DFT results

La2Pd4Ge3As [P4mm], neutral vacancy on the Pd sublattice (next to 2 As and 2 Ge), 30-atom cell by BEEF-vdW => mean density of states in a window of roughly ±0.4 eV centred on E_F 0.538 states/eV per atom